Calculations on the (010) surface of SnMgO2 (space group P21/m) (3.5 Å film) with PBE+D3(BJ) (remark: doubtful: it includes the strain energy of another functional's geometry) yield a specific surface energy of 0.96 J m⁻². With MACE-MPA-0 (machine-learned potential), we obtain for a (11$\bar{2}$0)-oriented CoFe surface (space group P$\bar{6}$m2, #187) (8.6 Å thick layer) a specific surface energy of 2.34 J m⁻².